Computed values

- Ge6 Pb1 Si1 (I4̄, No. 82), +3% biaxial strain in the (001) plane: LDA V/N 24 A^3/atom
- Al2 Ga1 Ge1 La2 (P6̄m2, No. 187): r2SCAN+SOC DOS near E_F (about ±0.2 eV) 0.401 states/eV per atom
- Ge1 In1 S3 (P3̄1m, No. 162): rVV10 ΔH_f -0.5 eV per atom
- Hg1 Mg3 Se3 Te1 (P3m1, No. 156), +2.4% biaxial strain in the (11-20) plane, other dimensions held: r²SCAN frequency of the lowest Γ-point optical mode (negative values denote imaginary frequencies) 26.32 cm-1
- La1 Pd1 Si1 Sn2 (I4mm, No. 107): r²SCAN density ρ 7.381 g/cc, nearest-neighbor distance averaged over all atoms 2.687 Å, lattice constant a 4.689 Å, c-axis lattice parameter 10.45 Å, mean distance between the tin site and the 4 closest atoms 2.758 Å
- Ba1 Hf1 Te3 (R3̄c, No. 167): MACE-MPA-0 (machine-learned potential) C44 10.47 GPa, isotropic Poisson ratio (VRH) 0.365, longitudinal acoustic velocity (polycrystalline average) 3.114 km/s, transverse sound velocity v_t of the polycrystalline aggregate 1.437 km/s, Θ_D (elastic) 147.4 K
- Cs1 F6 Li1 Zr1 (P312, No. 149): HSE06 V/N 19 A^3/atom
- BaLuTe2 (R-3m): HISS+SOC DOS near E_F (about ±0.2 eV) 0.399 states/eV per atom, average Fermi velocity 6.361 10⁵ m/s